Formula; Space group; System; Theory; Remark; Electron effective mass m* [m_e]
Li7O6Ta; R3; (10-10) plane strained biaxially by -0.5%; DFT (LDA); doubtful: the differences between the cells may be largely numerical noise or rounding; 2.27
Mg2O8Sb2Sr; R-3; -; DFT (r2SCAN); -; 0.38